DFT results

KRh2In9 (P6/mmm) was studied in DFT (r2SCAN), where its electronic DOS at the Fermi energy equals 0.17 per eV per atom. Within DFT (r2SCAN), CaCu2Si (P63/mmc) is found to have an electronic DOS at the Fermi energy of 0.30 per eV per atom. W2Cr4Al3C3 (C2/c) was studied in DFT (r2SCAN), where its electronic DOS at the Fermi energy equals 0.48 per eV per atom. Within r²SCAN+rVV10, NbNi₂Se₃ (#11) is found to have an electronic DOS at the Fermi energy of 0.59 per eV per atom. Within DFT (r2SCAN), PtRhRuW (#47) is found to have an electronic DOS at the Fermi energy of 0.76 per eV per atom. Within DFT (r2SCAN), Al₂BiGa₄ (#12) is found to have an electronic DOS at the Fermi energy of 0.38 per eV per atom. Within DFT (r2SCAN), Sr2MgZn4Sn3 (P-4m2) is found to have an electronic DOS at the Fermi energy of 0.29 per eV per atom. Sr2LaZn9 (R-3m) was studied in DFT (r2SCAN), where its electronic DOS at the Fermi energy equals 0.47 per eV per atom. FeCoSn4 (I422) was studied in DFT (r2SCAN), where its electronic DOS at the Fermi energy equals 0.43 per eV per atom. Sr2In3Ge (Cm) was studied in DFT (r2SCAN), where its electronic DOS at the Fermi energy equals 0.37 per eV per atom. Within DFT (r2SCAN), Co₅IrTi₆ (#71) is found to have an electronic DOS at the Fermi energy of 0.61 per eV per atom. Bi₂Pd₈Sc (#12) was studied in DFT (r2SCAN), where its electronic DOS at the Fermi energy equals 0.44 per eV per atom. Within r²SCAN+rVV10, MgAgBi (R3m) is found to have an electronic DOS at the Fermi energy of 0.22 per eV per atom. Within r²SCAN+rVV10, AsBaGa₂ (#8) is found to have an electronic DOS at the Fermi energy of 0.071 per eV per atom. Fe₂NbS₃ (#11) was studied in r²SCAN+rVV10, where its electronic DOS at the Fermi energy equals 0.18 per eV per atom. Rb2MnU2Se6 (C2/m) was studied in r²SCAN+rVV10, where its electronic DOS at the Fermi energy equals 0.24 per eV per atom.